crystal, space group, system, functional, result
GeIn5 (100) surface, No. 65, 10.6 Å thick, DFT (PBEsol), density of electronic states g(E) within roughly 0.2 eV on either side of the Fermi level 0.452 states/eV per atom
Au2Cu3 (110) surface, No. 139, 8.6 Å thick, r2SCAN meta-GGA, density of electronic states g(E) within roughly 0.2 eV on either side of the Fermi level 0.299 states/eV per atom
Ag3Au4, No. 71, -, DFT-LDA, density of electronic states g(E) within roughly 0.2 eV on either side of the Fermi level 0.239 states/eV per atom
HfNSc, No. 156, -, HSE06 hybrid DFT, density of electronic states g(E) within roughly 0.2 eV on either side of the Fermi level 0.528 states/eV per atom; ⟨vF⟩ 3.538 10⁵ m/s
PdPtScZr (110) surface, No. 216, 9.3 Å thick, DFT (PBEsol), density of electronic states g(E) within roughly 0.2 eV on either side of the Fermi level 0.953 states/eV per atom
LaMg5Sr4, No. 123, -, rMS-RPBEl, density of electronic states g(E) within roughly 0.2 eV on either side of the Fermi level 0.953 states/eV per atom
Al3NiSc3Si2, -, "(10-10)-oriented film, around 11 Å in thickness, indices relative to the ordered structure's axes", r2SCAN meta-GGA, density of electronic states g(E) within roughly 0.2 eV on either side of the Fermi level 0.304 states/eV per atom
Mn3B4, Immm, "(100) surface, 4.4 Å film", HSE06 hybrid DFT, density of electronic states g(E) within roughly 0.2 eV on either side of the Fermi level 0.194 states/eV per atom; spin polarization near EF 20.02 %; largest single-site spin moment (m_max) 3.614 Bohr magnetons
Al3Fe4Si, No. 123, -, r2SCAN meta-GGA, density of electronic states g(E) within roughly 0.2 eV on either side of the Fermi level 0.769 states/eV per atom; spin polarization near EF -67.44 %; largest single-site spin moment (m_max) 0.919 Bohr magnetons
Ti4NiZn, P4/mmm, -, HISS, density of electronic states g(E) within roughly 0.2 eV on either side of the Fermi level 0.458 states/eV per atom
AgAuSc (110) surface, No. 123, 5.0 Å thick, r²SCAN+SOC, density of electronic states g(E) within roughly 0.2 eV on either side of the Fermi level 0.821 states/eV per atom
IrMo (110) surface, No. 123, 9.7 Å thick, HSE06 hybrid DFT, density of electronic states g(E) within roughly 0.2 eV on either side of the Fermi level 0.658 states/eV per atom
ScTeY, No. 129, -, r²SCAN+SOC, density of electronic states g(E) within roughly 0.2 eV on either side of the Fermi level 0.881 states/eV per atom
Mo2Pd3, -, "(001)-oriented film, ≈10-Å-thick layer, film plane {100} in the underlying cubic frame", vdW-DF3-opt1, density of electronic states g(E) within roughly 0.2 eV on either side of the Fermi level 0.862 states/eV per atom
AlGeNi (110) surface, No. 216, 5.9 Å thick, DFT (PBEsol), density of electronic states g(E) within roughly 0.2 eV on either side of the Fermi level 0.423 states/eV per atom
IrRh, Pmmn, "(010) surface, 11.4 Å film", rev-vdW-DF2, density of electronic states g(E) within roughly 0.2 eV on either side of the Fermi level 1.211 states/eV per atom